DFT results

crystal	case	functional	remark	result
melt-quenched amorphous InGaZnO₄ (quench rate 3 K/ps)	O atom (bonded to 2 In, 1 Ga and 1 Zn; 2.66 Å from the defect) at interstitial H (charge -1; as H on metal; nearest metals Ga at 1.6 Å, Zn at 1.8 Å, Zn at 2.5 Å, Ga at 2.6 Å and Zn at 2.7 Å)	LAK on r2SCAN geometries	such values missed their lab check; a learned potential made the glass; usually not the lowest form at this charge; the sign means little, as η is near 1	¹⁷O C_Q -1.28 MHz
amorphous 1:1:2 indium-gallium-zinc oxide	O atom (bonded to 1 In and 2 Ga; to 1 In, 2 Ga and 1 Zn without the defect; 3.00 Å from the defect) at interstitial H (charge +1; as a hydroxyl; nearest metals Zn at 2.3 Å, Zn at 2.6 Å, Zn at 2.6 Å, In at 2.7 Å and In at 2.8 Å)	r2SCAN meta-GGA	such values missed their lab check; a learned potential made the glass	¹⁷O C_Q 3.90 MHz; η (EFG) 0.40